bare tungsten(110), reaction HfCp(NMe2)3 → C11H22HfN3* + H* (by C-H scission; HfCp(NMe2)3 = (cyclopentadienyl)tris(dimethylamido)hafnium) at a full inhibitor layer of aniline (bound by aniline → C6H6N* + ½ H2; 2.7 per nm²), lateral cell area 1.48 nm², under 10 Pa of gas / transition-state theory on rev-vdW-DF2//r²SCAN+rVV10 (remark: not checked against measurements; with estimated vibrations) / Arrhenius activation energy of the surface reaction starting from the adsorbed state at 250 °C: 1.10 eV / log10 of the surface reaction rate constant relative to the adsorbed state, k in s⁻¹, T = 250 °C: -2.3 / decadic logarithm of the reaction probability per incident molecule at 250 °C: -14.6